Calculated properties

HSE06+D3(BJ) gives neutral antisite Nb on the W sublattice (Nb_W) (site 2 of 2) in monoclinic MoW2NbSe8 [Cm] (24-atom supercell, elemental reference states) (remark: doubtful: it includes the strain energy of another functional's geometry) an E_f of -1.03 eV.
r²SCAN+SOC gives a neutral Hf interstitial in HfZr6In [P4/mmm] (32-atom cell, from the pure elements) (remark: doubtful: it includes the strain energy of another functional's geometry) an E_f of 3.42 eV.
optB86b-vdW predicts that neutral antisite Al on the Ga sublattice (Al_Ga) in tetragonal Al3GaN4 [I-42m] (40-atom supercell, elemental reference states) (remark: doubtful: it includes the strain energy of another functional's geometry) has an E_f of -1.93 eV.
r²SCAN+SOC gives neutral antisite Zr on the Ag sublattice (Zr_Ag) in hexagonal CuAgZr [P-6m2] (36-atom supercell, elemental reference states) (remark: doubtful: it includes the strain energy of another functional's geometry) an E_f of 1.23 eV.
r²SCAN+rVV10 predicts that a neutral Ni vacancy (next to 6 Cu and 6 Ni) in Ni3AgCu4 [Pmm2] (32-atom cell, from the pure elements) (remark: doubtful: it includes the strain energy of another functional's geometry) has an E_f of 1.65 eV.
MS0 predicts that a neutral Al-site vacancy (V_Al) (next to 4 Al, 6 Co and 4 Cu) in tetragonal Al2CuCo3 [P4mm] (24-atom supercell, elemental reference states) (remark: doubtful: it includes the strain energy of another functional's geometry) has an E_f of 1.99 eV.
rVV10 gives neutral antisite Ba on the Ca sublattice (Ba_Ca) (next to 12 Al, 3 Ba and 1 Ca) in rhombohedral Al8Ca3Ba [R3m] (48-atom supercell, elemental reference states) (remark: doubtful: it includes the strain energy of another functional's geometry) an E_f of 0.32 eV.
PBEsol gives neutral antisite As on the In sublattice (As_In) (site 2 of 3) in trigonal Al3In3P2As4 [P3m1] (48-atom supercell, elemental reference states) an E_f of 1.52 eV.